DFT results

Compound & System & Theory & Ge-Br distance at the transition state (a bond that the reaction forms) [Å] & Ge-H distance at the transition state (a bond that the reaction forms) [Å] & Scissile Br–H bond length in the transition structure [Å] & Scissile Ge–Ge bond length in the transition-state geometry [Å] & ν_imag(TS) (lower bound) [cm^-1] \\
\hline
Ge(100)-(2×1):Br with one Br per dimer atom & etch step (*Ge)2(*GeBr)GeBr + HBr(g) → (*Ge)(*GeBr)GeBr2 + *GeH (HBr breaking the Ge-Ge back bond), computational cell spanning 1.28 nm² in the surface plane & r²SCAN+rVV10 & 3.08 & 1.74 & 1.97 & 2.91 & 401 \\